| Compound | Symmetry | Case | Functional | Result |
|---|---|---|---|---|
| Sn$_{3}$Zn$_{4}$O$_{10}$ | No. 31 | temperature: 300 | DFT-r2SCAN | share of the heat-carrying phonons' scattering that is by four-phonon collisions at 300 K by the Boltzmann equation in r2SCAN 6.9 %; free path beyond which half of the heat is carried at 300 K by the Boltzmann equation in r2SCAN 72.7 nm |
| TaZr$_{6}$Ba$_{6}$TlO$_{21}$ | No. 148 | temperature: 300 | DFT-r2SCAN | share of the heat-carrying phonons' scattering that is by four-phonon collisions at 300 K by the Boltzmann equation in r2SCAN 10.5 %; free path beyond which half of the heat is carried at 300 K by the Boltzmann equation in r2SCAN 4.7 nm |
| CoBe$_{3}$S$_{4}$ | No. 121 | temperature: 300 | DFT-r2SCAN | share of the heat-carrying phonons' scattering that is by four-phonon collisions at 300 K by the Boltzmann equation in r2SCAN 4.7 %; free path beyond which half of the heat is carried at 300 K by the Boltzmann equation in r2SCAN 207.2 nm |
| Cs2VSe3 | Cmcm | temperature: 300 | DFT-r2SCAN | share of the heat-carrying phonons' scattering that is by four-phonon collisions at 300 K by the Boltzmann equation in r2SCAN 16.0 %; free path beyond which half of the heat is carried at 300 K by the Boltzmann equation in r2SCAN 3.0 nm |
| GdAlO3 perovskite | Pnma | temperature: 300 | DFT-r2SCAN | share of the heat-carrying phonons' scattering that is by four-phonon collisions at 300 K by the Boltzmann equation in r2SCAN 4.3 %; free path beyond which half of the heat is carried at 300 K by the Boltzmann equation in r2SCAN 89.6 nm |
| TaIrCsO$_{6}$ | No. 74 | temperature: 300 | DFT-r2SCAN | share of the heat-carrying phonons' scattering that is by four-phonon collisions at 300 K by the Boltzmann equation in r2SCAN 14.4 %; free path beyond which half of the heat is carried at 300 K by the Boltzmann equation in r2SCAN 16.2 nm |
| Pb7Mn2Si6O21 | R3c | temperature: 300 | DFT-r2SCAN | share of the heat-carrying phonons' scattering that is by four-phonon collisions at 300 K by the Boltzmann equation in r2SCAN 13.0 %; free path beyond which half of the heat is carried at 300 K by the Boltzmann equation in r2SCAN 22.9 nm |
| NbLi$_{3}$O$_{4}$ | No. 217 | - | DFT-r2SCAN | share of the heat-carrying phonons' scattering that is by four-phonon collisions at 300 K by the Boltzmann equation in r2SCAN 5.7 % |
| garnet-type Ga$_{3}$Sc$_{2}$La$_{3}$O$_{12}$ | - | temperature: 300 | DFT-r2SCAN | share of the heat-carrying phonons' scattering that is by four-phonon collisions at 300 K by the Boltzmann equation in r2SCAN 2.5 % |
| GdZr2Ni2RuSb3 | P3m1 | temperature: 300 | DFT-r2SCAN | share of the heat-carrying phonons' scattering that is by four-phonon collisions at 300 K by the Boltzmann equation in r2SCAN 5.4 %; free path beyond which half of the heat is carried at 300 K by the Boltzmann equation in r2SCAN 30.9 nm; rise in the lattice thermal conductivity in r2SCAN at 300 K with one isotope of each element 2.4 % |
| MnGe$_{2}$O$_{6}$ | No. 136 | temperature: 300, grain: 20 | DFT-r2SCAN | share of the heat-carrying phonons' scattering that is by four-phonon collisions at 300 K by the Boltzmann equation in r2SCAN 2.6 %; free path beyond which half of the heat is carried at 300 K by the Boltzmann equation in r2SCAN 87.8 nm |
| MnTl$_{2}$TeO$_{6}$ | No. 163 | temperature: 300 | r2SCAN+rVV10 | share of the heat-carrying phonons' scattering that is by four-phonon collisions at 300 K by the Boltzmann equation in r2SCAN 7.4 %; free path beyond which half of the heat is carried at 300 K by the Boltzmann equation in r2SCAN 8.3 nm |
| Bi2ZnO6 | P42/mnm | temperature: 300, grain: 50 | DFT-r2SCAN | share of the heat-carrying phonons' scattering that is by four-phonon collisions at 300 K by the Boltzmann equation in r2SCAN 6.9 %; free path beyond which half of the heat is carried at 300 K by the Boltzmann equation in r2SCAN 31.5 nm; share of the lattice thermal conductivity in r2SCAN at 300 K that is left in grains of 50 nm 57 % |
| CrBO$_{3}$ | No. 167 | temperature: 300 | DFT-r2SCAN | share of the heat-carrying phonons' scattering that is by four-phonon collisions at 300 K by the Boltzmann equation in r2SCAN 2.0 %; free path beyond which half of the heat is carried at 300 K by the Boltzmann equation in r2SCAN 74.9 nm |
| Mg3VS4 | Pm-3m | temperature: 300 | r2SCAN+rVV10 | share of the heat-carrying phonons' scattering that is by four-phonon collisions at 300 K by the Boltzmann equation in r2SCAN 13.0 %; free path beyond which half of the heat is carried at 300 K by the Boltzmann equation in r2SCAN 75.2 nm |
| Ga$_{5}$AuBe$_{10}$Cu$_{4}$S$_{20}$ | No. 82 | temperature: 300 | DFT-r2SCAN | share of the heat-carrying phonons' scattering that is by four-phonon collisions at 300 K by the Boltzmann equation in r2SCAN 11.1 %; free path beyond which half of the heat is carried at 300 K by the Boltzmann equation in r2SCAN 25.6 nm |
| MnGeO$_{4}$ | No. 65 | temperature: 300 | DFT-r2SCAN | share of the heat-carrying phonons' scattering that is by four-phonon collisions at 300 K by the Boltzmann equation in r2SCAN 3.6 %; free path beyond which half of the heat is carried at 300 K by the Boltzmann equation in r2SCAN 72.7 nm; ratio of the lattice thermal conductivity to the linear expansion at 300 K in r2SCAN 8.89 MW/m |
| KNa8V3O3S9 | Cc | temperature: 300 | DFT-r2SCAN | share of the heat-carrying phonons' scattering that is by four-phonon collisions at 300 K by the Boltzmann equation in r2SCAN 17.7 %; free path beyond which half of the heat is carried at 300 K by the Boltzmann equation in r2SCAN 21.1 nm |
| In$_{10}$Cs$_{3}$Sb$_{7}$ | No. 9 | temperature: 300 | r2SCAN+rVV10 | share of the heat-carrying phonons' scattering that is by four-phonon collisions at 300 K by the Boltzmann equation in r2SCAN 17.1 %; free path beyond which half of the heat is carried at 300 K by the Boltzmann equation in r2SCAN 10.6 nm |
| Pt$_{3}$K$_{4}$S$_{5}$ | No. 193 | temperature: 300 | DFT-r2SCAN | share of the heat-carrying phonons' scattering that is by four-phonon collisions at 300 K by the Boltzmann equation in r2SCAN 11.9 %; free path beyond which half of the heat is carried at 300 K by the Boltzmann equation in r2SCAN 21.1 nm |
| V$_{3}$Li$_{2}$Se$_{4}$ | No. 164 | temperature: 300 | DFT-r2SCAN | share of the heat-carrying phonons' scattering that is by four-phonon collisions at 300 K by the Boltzmann equation in r2SCAN 8.5 %; free path beyond which half of the heat is carried at 300 K by the Boltzmann equation in r2SCAN 28.5 nm |
| Be9CuMn4LuAs10 | Cm, no. 8 | temperature: 300 | DFT-r2SCAN | share of the heat-carrying phonons' scattering that is by four-phonon collisions at 300 K by the Boltzmann equation in r2SCAN 11.1 %; free path beyond which half of the heat is carried at 300 K by the Boltzmann equation in r2SCAN 29.9 nm |
| SnRu$_{4}$TaYGe | No. 123 | temperature: 300 | DFT-r2SCAN | share of the heat-carrying phonons' scattering that is by four-phonon collisions at 300 K by the Boltzmann equation in r2SCAN 7.6 %; free path beyond which half of the heat is carried at 300 K by the Boltzmann equation in r2SCAN 21.2 nm; rise in the lattice thermal conductivity in r2SCAN at 300 K with one isotope of each element 12.5 % |
| Ga$_{2}$In$_{2}$Tl$_{2}$Te$_{9}$ | No. 81 | temperature: 300 | r2SCAN+rVV10 | share of the heat-carrying phonons' scattering that is by four-phonon collisions at 300 K by the Boltzmann equation in r2SCAN 27.7 %; free path beyond which half of the heat is carried at 300 K by the Boltzmann equation in r2SCAN 3.9 nm |